Computed values

GaAlNAs in P222_1, no. 17, v(Al)× center, 32-atom cell by r2SCAN => largest shift of a host atom 0.491 Å
Rb2As2SSe3 in P1, neutral S interstitial, 32-atom cell by HSE06 => largest shift of a host atom 1.250 Å
LaYNi4Ga2 in P-6m2, no. 187, Ga(i)× center, 32-atom cell by r2SCAN => largest shift of a host atom 2.657 Å
Ti2Si3C5 in Imm2, neutral H interstitial, 50-atom cell by r2SCAN => largest shift of a host atom 0.121 Å
Ti5NbC2N4 in P3m1, no. 156, v(N)× center (site 4 of 4), 48-atom cell by r2SCAN (remark: doubtful: the cells may differ in a second way, such as a distortion that only some of them made, so their differences needn't come from the stated change) => largest shift of a host atom 0.130 Å
ordered Cd0.2Zn0.8Te in I-4, no. 82, Te(i)× center, 30-atom cell by r2SCAN => largest shift of a host atom 1.297 Å
Hf4Cr2CN5 in P-3m1, no. 164, C(i)× center, 48-atom cell by PBEsol => largest shift of a host atom 0.664 Å
CaY8 in I4/mmm, no. 139, N(i)× center, 27-atom cell by r2SCAN => largest shift of a host atom 0.196 Å